Calculated properties

We ran DD-PBE0 on HSE06 geometries on Mg substituting for B neighboring C substituting for B (MgB–CB) in boron nitride (F-43m) (charge +1, spin 1/2, about Cs symmetry, nucleus: N with 4 B at 1.55 to 1.57 Å, 2.33 Å from the atom with the most spin) and found that its ¹⁴N Fermi contact hyperfine constant is 5.02 MHz, its dipolar hyperfine coupling T of ¹⁴N (A∥ = A$_{iso}$ + 2T) is 4.47 MHz, its ¹⁴N NQCC is 0.58 MHz and its local spin population from Voronoi analysis is 0.069 electrons. When Zr substituting for Al neighboring C substituting for N (ZrAl–CN) in aluminum nitride (charge -1, spin 1/2, about Cs symmetry, nucleus: N with 4 Al at 1.89 to 1.91 Å, 3.52 Å from the atom with the most spin) is calculated with PBEsol on HSE06 geometries (remark: rough, as it's sensitive to the k-mesh), the ¹⁴N Fermi contact hyperfine constant is 9.42 MHz and the dipolar hyperfine coupling T of ¹⁴N (A∥ = A$_{iso}$ + 2T) is 0.16 MHz. When Ir in an interstitial position (Ir$_{i}$) in gallium nitride (charge +2, spin 1/2, about Cs symmetry, nucleus: N with 4 Ga at 1.89 to 1.95 Å, 4.05 Å from the atom with the most spin) is calculated with PBEsol on HSE06 geometries (remark: this charge is never the stable one), the ¹⁴N Fermi contact hyperfine constant is 7.51 MHz, the dipolar hyperfine coupling T of ¹⁴N (A∥ = A$_{iso}$ + 2T) is 2.67 MHz, the ¹⁴N NQCC is 0.52 MHz and the local spin population from Voronoi analysis is 0.052 electrons. When Hg substituting for Si (HgSi) in beta-silicon nitride (charge +1, spin 3/2, about C1 symmetry, nucleus: N with 2 Si at 1.71 to 1.73 Å and 1 Hg at 2.06 Å, 3.45 Å from the atom with the most spin) is calculated with PBEsol on HSE06 geometries (remark: the ground state is unsure), the ¹⁴N Fermi contact hyperfine constant is 3.09 MHz, the dipolar hyperfine coupling T of ¹⁴N (A∥ = A$_{iso}$ + 2T) is 4.48 MHz, the ¹⁴N NQCC is 1.07 MHz and the local spin population from Voronoi analysis is 0.384 electrons.